First-principles data

compound, system, functional, remark, result
"Si(100)-(2×1):H,OH (one of each per dimer, OH at the same end of every dimer in a row)", "band of the bend of SiH bonded to three Si (2 modes per cell) at the reacting site after the step O-H* + HfCl4 → O-HfCl3* + HCl, 1.2 nm² supercell", rev-vdW-DF2, the product may have lower forms, intensity-weighted band center in the harmonic approximation 587 1/cm
low quartz (SiO2), "Ge substituting for Si neighboring C substituting for Si, charge 0, C1 symmetry, local vibrational mode: the 2nd highest of 5, in a phonon gap", HSE06 at r2SCAN's lattice, "its lab check passed, but had no case like this", harm. freq. 1054 1/cm